Computed values

| Crystal | System | Method | Remark | Result |
|---|---|---|---|---|
| solid Ti(C18H15As)2Cl4 (C18H15As has SMILES c1ccc([As](c2ccccc2)c2ccccc2)cc1) | ordered model of a disordered molecular crystal, space group P-1, Z = 1 (primitive cell) | r2SCAN+rVV10//rev-vdW-DF2 | the same calculation in rev-vdW-DF2 missed its lab check on differences between like compounds | static sublimation energy without vibrational contributions 255.9 kJ/mol; ΔH_subl at T = 298 K 252.1 kJ/mol |
| solid C7H16BN (SMILES [BH3-][N+]12CCC(CC1)CC2) | molecular crystal structure, sp. gr. P213, primitive cell containing 4 f.u. | PBE0-D4//rev-vdW-DF2 | the same calculation in rev-vdW-DF2 missed its lab check on differences between like compounds | static sublimation energy without vibrational contributions 84.1 kJ/mol; ΔH_subl at T = 298 K 78.9 kJ/mol; dispersion component (D4) of the static energy of sublimation 65.1 kJ/mol |
| solid Cr(C7H8)(C7H5N) (C7H8 has SMILES Cc1ccccc1, C7H5N has SMILES N#Cc1ccccc1) | molecular crystal, space group Pbca, 8 formula units per primitive cell | rev-vdW-DF2 | this method missed its lab check on differences between like compounds; this functional's sublimation energies depend on the pseudopotentials | static sublimation energy without vibrational contributions 112.2 kJ/mol; ΔH_subl at T = 298 K 106.5 kJ/mol; E_coh (relative to isolated molecules at the in-crystal geometry) 114.2 kJ/mol; energy change on relaxing an isolated molecule from its crystal geometry -2.1 kJ/mol |
| sublimation Al2(C6H14NO)2(Me)4(s) → Al2(C6H14NO)2(Me)4(g) (C6H14NO has SMILES CC(C)N([O-])C(C)C) | molecular solid, P-1, 1 f.u. per primitive cell | r2SCAN-D4//rev-vdW-DF2 | the same calculation in rev-vdW-DF2 missed its lab check on differences between like compounds | static sublimation energy without vibrational contributions 113.0 kJ/mol; ΔH_subl at T = 298 K 110.4 kJ/mol; dispersion component (D4) of the static energy of sublimation 78.1 kJ/mol |
| solid Mg(thf)(C5H5)2 | crystalline molecular solid, C2/c symmetry, primitive-cell Z = 2 | r2SCAN-D4//rev-vdW-DF2 | the same calculation in rev-vdW-DF2 missed its lab check on differences between like compounds | static sublimation energy without vibrational contributions 123.8 kJ/mol; ΔH_subl at T = 298 K 116.8 kJ/mol; dispersion component (D4) of the static energy of sublimation 61.7 kJ/mol |
| solid Zr(C16H29Si)(C7H7) (C16H29Si has SMILES Cc1c(C(C)C)c(C(C)C)c(C)[c-]1[Si](C)(C)C, C7H7 has SMILES C1=CC=C[CH-]C=C1) | molecular crystal, space group Cmce, 4 formula units per primitive cell | r2SCAN+rVV10//rev-vdW-DF2 | the same calculation in rev-vdW-DF2 missed its lab check on differences between like compounds | static sublimation energy without vibrational contributions 145.4 kJ/mol; ΔH_sub(298 K) estimated as ΔE_static − 2RT 140.4 kJ/mol |
| solid FePb2(hfac)6 | ordered model of a disordered molecular crystal, space group P-1, Z = 1 (primitive cell) | r2SCAN+rVV10//rev-vdW-DF2 | the same calculation in rev-vdW-DF2 missed its lab check on differences between like compounds | static sublimation energy without vibrational contributions 254.2 kJ/mol; ΔH_subl at T = 298 K 248.8 kJ/mol |
| solid Gd(C5H4SiMe3)3 (C5H4SiMe3 has SMILES C[Si](C)(C)c1cc[cH-]c1) | Pbca molecular crystal, 8 f.u. per primitive cell | rev-vdW-DF2 | this method missed its lab check on differences between like compounds; this functional's sublimation energies depend on the pseudopotentials | static sublimation energy without vibrational contributions 156.5 kJ/mol; ΔH_sub(298 K) estimated as ΔE_static − 2RT 151.6 kJ/mol; E_coh (relative to isolated molecules at the in-crystal geometry) 165.3 kJ/mol; energy change on relaxing an isolated molecule from its crystal geometry -8.8 kJ/mol |
| solid Ce(C13H32N3Si2)(hmds)2 (C13H32N3Si2 has SMILES CC(C)N=C([N-]C(C)C)N([Si](C)(C)C)[Si](C)(C)C) | molecular crystal, space group P21/c, 4 formula units per primitive cell | rev-vdW-DF2 | this method missed its lab check on differences between like compounds; this functional's sublimation energies depend on the pseudopotentials | static sublimation energy without vibrational contributions 165.8 kJ/mol; ΔH_sub(298 K) estimated as ΔE_static − 2RT 160.8 kJ/mol; E_coh (relative to isolated molecules at the in-crystal geometry) 180.7 kJ/mol; energy change on relaxing an isolated molecule from its crystal geometry -14.9 kJ/mol |
| sublimation Ti2(C8H14NO2)2(OiPr)6(s) → Ti2(C8H14NO2)2(OiPr)6(g) (C8H14NO2 has SMILES COCCN=C(C)C=C(C)[O-]) | hypothetical molecular solid isotypic with the zirconium analogue, P-1, Z(primitive) = 1 | r2SCAN-D4//rev-vdW-DF2 | the same calculation in rev-vdW-DF2 missed its lab check on differences between like compounds | static sublimation energy without vibrational contributions 162.2 kJ/mol; ΔH_subl at T = 298 K 160.1 kJ/mol; dispersion component (D4) of the static energy of sublimation 127.0 kJ/mol |
| sublimation Hf2(C7H17N2O)2(OiPr)6(s) → Hf2(C7H17N2O)2(OiPr)6(g) (C7H17N2O has SMILES CN(C)CC([O-])CN(C)C) | ordered C2/c representation of a disordered molecular crystal, 4-formula-unit primitive cell, hypothetically packed as in the analogous Zr compound | r2SCAN-D4//rev-vdW-DF2 | the same calculation in rev-vdW-DF2 missed its lab check on differences between like compounds | static sublimation energy without vibrational contributions 162.9 kJ/mol; ΔH_sub(298 K) estimated as ΔE_static − 2RT 157.9 kJ/mol; dispersion component (D4) of the static energy of sublimation 117.0 kJ/mol |
| sublimation 1/2 In2(C7H16NO)2(tBu)4(s) → InC15H34NO(g) (C7H16NO has SMILES CC(C)(C)NCCC[O-]) | ordered C2/c representation of a disordered molecular crystal, 4-formula-unit primitive cell, hypothetically packed as in the analogous Ga compound | rev-vdW-DF2 | this method missed its lab check on differences between like compounds; this functional's sublimation energies depend on the pseudopotentials | static sublimation energy without vibrational contributions 130.5 kJ/mol; ΔH_sub(298 K) estimated as ΔE_static − 2RT 125.5 kJ/mol |
| the sublimation 1/2 In2(C4H7O3)2(Me)4(s) → InC6H13O3(g) (C4H7O3 has SMILES COC(=O)C(C)[O-]) | molecular crystal, space group P1, 1 formula unit per primitive cell | PBE0-D4//rev-vdW-DF2 | the same calculation in rev-vdW-DF2 missed its lab check on differences between like compounds | static sublimation energy without vibrational contributions 128.4 kJ/mol; ΔH_subl at T = 298 K 122.6 kJ/mol |